First-principles data

Task: estimate the r2SCAN meta-GGA result for BiRu2O6(0001) surface (P-31m, #162).
Answer: IP 4.26 eV